Q: What does DFT (PBEsol) give for Co₈Ni₂Pt in C2/m, monoclinic?
A: The average DOS within approximately ±0.4 eV of the Fermi level is 1.105 states/eV per atom, the near-E_F spin polarization is -60.89 %, the largest on-site spin moment is 1.714 Bohr magnetons and the formation energy referenced to the C2/m phases of Co₈Ni₃ and Co₈Pt₃ is 6.653 meV/atom.